First-principles data

## GaSb (110) surface, otherwise clean, reaction C2H5* → C2H5(g) (desorption of a radical) at a surface Ga atom, one Sb neighbor left uncapped, A_cell = 1.58 nm²
HSE06-D3(BJ)//r²SCAN+rVV10 results
remark: not checked against measurements; its electronic state is in doubt
desorption energy: 1.30 eV

## GaP (110) surface, otherwise clean, reaction CH3* → CH3(g) (desorption of a radical) at a surface Ga atom, one P neighbor left uncapped, A_cell = 1.25 nm²
r²SCAN+rVV10 results
remark: not checked against measurements
desorption energy: 1.27 eV

## otherwise clean InAs(001)-β2(2×4), reaction H* → H(g) (desorption of a radical) at a surface In atom at the trench's edge, a neighbouring As bears nothing, 2.96 nm² cell
HSE06-D3(BJ)//r²SCAN+rVV10 results
remark: not checked against measurements
desorption energy: 1.53 eV